- gas-phase reaction e + NbOCl3 → NbCl3 + O⁺ + 2e: r²SCAN-D4//ωB97X-D3(BJ) (remark: not checked against measurements) thermochemical threshold at 0 K 21.36 eV
- diamond cubic elemental silicon, In–S defect pair (In_Si–S_Si), charge +1, atom: In with 3 Si at 2.51 Å and 1 S at 2.73 Å, part of the defect: HSE06 ΔSCF on r²SCAN geometries (remark: such values missed their lab check, which had only other elements; one k-point can split like atoms by about 0.3 eV) In 3d binding energy minus that of indium substituting for silicon in charge state -1 1.32 eV
- cubic diamond (carbon), Ge–O defect pair (Ge_C–O_C), charge -2, atom: Ge with 1 O at 1.70 Å and 5 C at 1.82 to 2.21 Å, part of the defect: HSE06 ΔSCF on r²SCAN geometries (remark: such values missed their lab check) Ge 2p binding energy minus that of germanium substituting for carbon in charge state 0 -2.48 eV
- Cu (space group Fm-3m), free-standing 1.79 nm thick (100) film, 10 atomic layers, 300 K, current along [011]: PBEsol on rescaled r²SCAN geometries (remark: not checked against measurements) ballistic conductance per unit width at E − E_F = -0.2 eV 25.6 G₀/nm, ballistic conductance per unit width at E − E_F = -0.1 eV 26.1 G₀/nm, ballistic conductance per unit width at E − E_F = +0.1 eV 27.5 G₀/nm, ballistic conductance per unit width at E − E_F = +0.2 eV 27.8 G₀/nm
- a-SiN:H with 20 at.% H (Si44N62H26 model), reaction Si-H + HBr → Si-Br + H2 of one molecule with one Si-H bond, at one 1.48 Å bond picked for a low product, with the attacked Si bonded to 1 H and 3 N, and the leaving H to 1 Si, at the transition state: r²SCAN+rVV10 (remark: the glass is a bond-switching model) ν_imag (rest of the glass frozen) 525 1/cm, Si–H distance for the scissile bond (attacked to departing atom) 1.78 angstrom, Si···Br separation of the attacked centre and the guest molecule's Br 3.00 angstrom, distance between the Br of the molecule and the transferred H 1.91 angstrom, leaving-H to transferred-H distance 0.86 angstrom
- gas-phase dissociative ionization e⁻ + GeMeCl → GeMe⁺ + Cl + 2 e⁻: r²SCAN-D4//ωB97X-D3(BJ) (remark: not checked against measurements) thermochemical threshold at 0 K 11.31 eV
- gas-phase dissociative electron attachment e⁻ + Ti(tBu)Cl3 → Ti(tBu)Cl2 + Cl⁻: ωB97M-V//ωB97X-D3(BJ) (remark: not checked against measurements) thermochemical threshold at 0 K 0.56 eV
- Co (space group P63/mmc), cleavage through a sheet of Al on Co sites in the (0001) plane, 4.78 Al per nm² or 1 per 4 primitive cells of the plane, neutral cell, cut between atomic planes 1.98 Å apart: PBEsol (remark: this method missed its lab check) change in relaxed cleavage energy per aluminum atom (energy of segregation from the crystal to the cleaved surface, negative means embrittlement) -0.54 eV, relative change in relaxed work of separation with respect to the pure crystal -8.1 %
- TiOsSi (space group No. 46), r2SCAN-relaxed structure, c < a < b: LAK + Boltzmann transport with a constant mean free path (remark: the same calculation in r2SCAN missed its lab check; so anisotropic that a polycrystal's value can lie far from the mean) n_H(295 K) from the magnitude of the mean Hall coefficient 4.49 ×10²² cm⁻³, Hall mobility per nm of mean free path at 295 K 0.356 cm²/(V s)
- surface step Al(Me-amd)(C2H5)2(ads) → Al(Me-amd)(C2H5)(ads) + C2H5(ads) on the Al/Ni termination of NiAl(110), Me-amd: N,N'-dimethylacetamidinate: RPBE//rev-vdW-DF2 apparent activation barrier, referenced to the gas-phase reactant 0.80 eV
- Ge(GeH3)2(OH)-GeH3 + HO2⁻ reaction (aqueous Ge-Ge oxidation, cluster model of Ge), etchant conc. 1 M, single-step oxidation, 3 added explicit H₂O: ωB97M-V/SMD//B3LYP-D4 (remark: this method missed its lab check) Gibbs free energy of the reactant complex relative to the separated reactants at 25 °C 8.2 kJ/mol, Gibbs energy of the transition state relative to the separated reactants (2 Ge-O bonds form, Ge-Ge breaks, O-O breaks and H transfer, 25 °C) 80.2 kJ/mol, product-complex free energy at 25 °C, referenced to the free reactants -347.4 kJ/mol
- SiO2(101) (α-cristobalite, single SiOH: 4.9 nm⁻²), O atom (in C6H18N3O3Sn; bonded to O and C; accepting an H bond from O) of the adsorbed product of the step O-Sn(NMe2)3* + O3 → O-Sn(NMe2)2(NMeCH2-OOOH)* (earlier: Sn(NMe2)4 binds at O-H and loses NMe2 as HNMe2), θ = 0.61 nm⁻²: r²SCAN ΔSCF on r²SCAN+rVV10 geometries (remark: its lab check passed, but had no case like this; the product may have lower forms; less sure, as electrons probably drifted into a level that the hole pulls down) oxygen 1s ionisation energy referred to the adsorbate-free surface's vacuum level after calibration against a single measured line 539.28 eV, O 1s CLS relative to the substrate component 1.31 eV, final-state contribution to the O 1s core-level shift relative to the substrate peak -0.74 eV